DFT results

adsorbed NH₂ on Rh(211) with preadsorbed NH at 9.4 per nm², 1.07 nm² cell by RPBE//rev-vdW-DF2 (remark: the same calculation in rev-vdW-DF2 missed its lab check on clean surfaces) => formation energy with NH₃(g) and H₂(g) as reference states 0.52 eV, E_ads − E_ads(clean surface), positive if weaker 1.04 eV
O interstitial near the amorphous Al₂O₃/amorphous InGa₃Zn₂O₈ interface, 0.2 Å into the amorphous Al2O3 from interface 1, bonded to 1 Ga + 1 O at charge +1, bonded to 2 Ga + 1 Zn at charge -2, Fermi level at the VBM of amorphous InGa3Zn2O8, against O2 molecules by r²SCAN (remark: one site in one model; not checked against measurements) => formation energy of the +1 charge state -0.11 eV, formation energy of the 0 charge state 0.62 eV
O interstitial near the amorphous HfO₂/amorphous SiO₂ interface, 4.0 Å into the amorphous SiO2 from interface 1, bonded to 2 O at charge +2, bonded to 3 Hf at charge -2, Fermi level at the VBM of amorphous HfO2, against O2 molecules by HSE06 (remark: one site in one model; the defect moves or rebonds away from this site; its depth differs with its charge; not checked against measurements) => formation energy of the -1 charge state 3.46 eV
Al(CH3)3Cl adsorbed on Al-terminated NiAl(100) by optB88-vdW//rev-vdW-DF2 (remark: the same calculation in rev-vdW-DF2 missed its lab check; a bond is so stretched that an adsorbate may be little more than its pieces; some starts fell apart, so it may be short-lived) => formation energy taking Al(s), CH₄(g), HCl(g) and H₂(g) as the reference states -1.56 eV
SiH₂I on (CH₃)₃CN-precovered (2.4 nm⁻²) Si-terminated tetragonal MoSi₂(112), 1.65 nm² cell by RPBE//rev-vdW-DF2 (remark: the same calculation in rev-vdW-DF2 missed its lab check on clean surfaces) => ΔEf (vs. SiH₄(g), HI(g), H₂(g)) -0.07 eV
Hf(CH3)Cp2 adsorbed on Si-terminated HfSi(210) (axes b < c < a) by r2SCAN+rVV10//rev-vdW-DF2 (remark: the same calculation in rev-vdW-DF2 missed its lab check) => formation energy w.r.t. Hf(s) + CH₄(g) + H₂(g) 10.03 eV
Al on Si's site near the interface of SiO2 on Si(001) (model 3), 1.6 Å into the amorphous SiO2 from interface 2, at a site bonded to 4 O, Fermi level at the VBM of Si, against fcc Al and Si by HSE06 (remark: one site in one model; a hybrid's energy for a metal is a doubtful reference; not checked against measurements) => formation energy of the -1 charge state 0.29 eV
interstitial H atom close to the interface of HfO₂/SiO₂ with Si₀.₇₅Ge₀.₂₅(001) pseudomorphically strained to Si, 0.0 Å into the Si0.75Ge0.25 from interface 1, the upper (001) face of Si0.75Ge0.25 against SiO2, bonded to 1 Ge + 1 Si at charge +1, bonded to 1 Si at charge -1, Fermi level at the VBM of Si0.75Ge0.25, against H2 molecules by HSE06 (remark: one site in one model; not checked against measurements) => formation energy of the +1 charge state 0.46 eV, formation energy of the 0 charge state 0.96 eV, formation energy of the -1 charge state 1.66 eV
Zr(MeCp)(CH3) adsorbed on Al-terminated D023-ZrAl3(110) by RPBE//rev-vdW-DF2 (remark: the same calculation in rev-vdW-DF2 missed its lab check) => formation energy w.r.t. Zr(s) + CH₄(g) + H₂(g) 6.00 eV
an interstitial O2 molecule in amorphous In-Ga-Zn oxide (In:Ga:Zn = 5:1:6), at a site beside a void where it rests at charge 0 as a triplet O2 molecule, with O bonded to no metal, and O bonded to Zn at 2.32 Å, Fermi level at the conduction band minimum, against O2 gas by HSE06 (remark: a learned potential made the glass; not checked against measurements, and a related check on crystals missed; without dispersion; one site in one model; includes a lasting rearrangement of the glass) => energy required to form the defect in charge state -2 0.18 eV
monatomic hydrogen adsorbed on the (110) facet of CoAl terminated by both Al and Co after uptake of 6.6 chlorine adatoms per square nanometer, 0.91 nm² cell by optB88-vdW//rev-vdW-DF2 (remark: the same calculation in rev-vdW-DF2 missed its lab check on clean surfaces) => ΔEf (vs. H₂(g)) -0.43 eV, E_ads − E_ads(clean surface), positive if weaker 0.25 eV
C on Si's site near the interface of nitrided SiO2 on the polar faces of 4H-SiC, 1.9 Å into the amorphous SiO2 from interface 2, the C face, (000-1), of 4H-SiC against nitrided SiO2, at a site bonded to 4 O, Fermi level at the VBM of 4H-SiC, against graphite and Si by HSE06 (remark: one site in one model; not checked against measurements) => formation energy of the +2 charge state 5.45 eV, formation energy of the +1 charge state 5.69 eV, formation energy of the 0 charge state 6.24 eV
Al vacancy near the interface of Si₃N₄ on the polar faces of Al₀.₂₅Ga₀.₇₅N, 1.4 Å into the Al0.25Ga0.75N from interface 2, the N face, (000-1), of Al0.25Ga0.75N against Si3N4, at a site bonded to 4 N, Fermi level at the VBM of Al0.25Ga0.75N, against fcc Al by HISS (remark: one site in one model; includes a wider rearrangement of the stack; a broken-symmetry spin state; a hybrid's energy for a metal is a doubtful reference; not checked against measurements) => formation energy of the 0 charge state 8.71 eV
F at an interstitial site in amorphous In-Ga oxide (In:Ga = 1:1 at. ratio), at a site where it rests at charge -1 as a fluoride ion, with F bonded to Ga at 2.00 Å, Ga at 2.13 Å, In at 2.31 Å, Fermi level at the conduction band minimum, against ½F2 by HISS (remark: a learned potential made the glass; not checked against measurements; one site in one model; includes a lasting rearrangement of the glass) => energy required to form the defect in charge state -1 -3.82 eV
CHOH adsorbed on Mo(321) precovered with 6.3 Br per nm², 1.11 nm² cell by RPBE//rev-vdW-DF2 (remark: the same calculation in rev-vdW-DF2 missed its lab check on clean surfaces) => ΔEf (vs. CH₄(g), H₂O(g), H₂(g)) 2.30 eV, E_ads − E_ads(clean surface), positive if weaker 0.56 eV
H* on Si-terminated NbSi₂(101̄2) with O preadsorbed at a coverage of 11.7 nm⁻², 1.53 nm² cell by RPBE//rev-vdW-DF2 (remark: the same calculation in rev-vdW-DF2 missed its lab check on clean surfaces; the surface itself rearranges; the layer has a lower arrangement that the search missed; may include a further rebuilding of the surface) => ΔEf (vs. H₂(g)) -0.04 eV, E_ads − E_ads(clean surface), positive if weaker 0.28 eV
monatomic hydrogen adsorbed on the (110) facet of RhAl terminated by both Al and Rh after uptake of 7.9 phosphorus adatoms per square nanometer, 1.01 nm² cell by r2SCAN+rVV10//rev-vdW-DF2 (remark: the same calculation in rev-vdW-DF2 missed its lab check on clean surfaces; the surface itself rearranges; the layer rearranges into a lower form than its reference; the search may have missed a lower arrangement of the layer) => ΔEf (vs. H₂(g)) -0.08 eV, E_ads − E_ads(clean surface), positive if weaker 0.53 eV
CH₃NCH₂CH(CH₃)O adsorbed on Al/Cu-terminated θ-CuAl₂(101) by r2SCAN+rVV10//rev-vdW-DF2 (remark: the same calculation in rev-vdW-DF2 missed its lab check) => ΔE_form (ref. CH₄(g), NH₃(g), H₂O(g), H₂(g)) 2.06 eV
H-occupied O vacancy in amorphous Sn-Zn oxide with Sn:Zn = 2:1, mean over sites, Fermi level at the conduction band minimum, against ½O2 and ½H2 by DD-PBE0 (remark: a learned potential made the glass; not checked against measurements) => energy required to form the defect in charge state +1 3.05 eV
N_O near the a-Al₂O₃/a-In₃GaZn₂O₈ interface, 0.1 Å into the amorphous In3GaZn2O8 from interface 1, at a site bonded to 1 Al + 1 Ga + 1 In, Fermi level at the VBM of amorphous In3GaZn2O8, against N2 molecules and O2 molecules by HISS (remark: one site in one model; includes a wider rearrangement of the stack; not converged with the cell's size; its depth differs with its charge; not checked against measurements) => formation energy of the +5 charge state -7.19 eV
Ga interstitial near the amorphous Al₂O₃/amorphous InGaZn₄O₇ interface, 4.6 Å into the amorphous Al2O3 from interface 2, bonded to 4 O at charge +3, bonded to 1 O at charge +1, Fermi level at the VBM of amorphous InGaZn4O7, against α-Ga by HSE06 (remark: one site in one model; includes a wider rearrangement of the stack; the defect moves or rebonds away from this site; not converged with the cell's size; its depth differs with its charge; a hybrid's energy for a metal is a doubtful reference; not checked against measurements) => formation energy of the +3 charge state -8.73 eV
Ir(cyclo[CCH₂CH₂CHCHCH₂CH₂CH])Cp adsorbed on Ir(100) by RPBE//rev-vdW-DF2 (remark: the same calculation in rev-vdW-DF2 missed its lab check; an adsorbate's ring lies on the surface, and has nearly left its metal) => formation energy w.r.t. Ir(s) + CH₄(g) + H₂(g) 14.66 eV
In_Hf near the a-HfO₂/a-In₂O₃ interface, 0.4 Å into the amorphous HfO2 from interface 1, at a site bonded to 6 O, Fermi level at the VBM of amorphous In2O3, against tetragonal In and hcp Hf by HISS (remark: one site in one model; not converged with the cell's size; a hybrid's energy for a metal is a doubtful reference; not checked against measurements) => formation energy of the -1 charge state 9.12 eV
SiH₂Cl on N(CH₃)₂-precovered (4.0 nm⁻²) Si-terminated tetragonal WSi₂(112), 1.24 nm² cell by optB88-vdW//rev-vdW-DF2 (remark: the same calculation in rev-vdW-DF2 missed its lab check on clean surfaces) => ΔEf (vs. SiH₄(g), HCl(g), H₂(g)) -1.34 eV, E_ads − E_ads(clean surface), positive if weaker 0.42 eV